Q: What does one-shot HSE06 on r²SCAN+rVV10 orbitals and geometries give for an isolated slab with 6 metal-atom layers built from bulk P42/nmc Hf₀.₅Zr₀.₅O₂ in the (101) orientation (indexed on a 3.6 × 3.6 × 5.2 Å cell, Hf and Zr in alternate planes, bare, doped with 1 La for Hf and 1 F for O per 45 Å² cell, dopants in the outermost cation layer) (remark: not checked against measurements; the doped film is only metastable)?
A: The solution energy (taking up hexagonal La2O3 and HF and giving off monoclinic HfO2 and H2O) is -2.926 eV per La.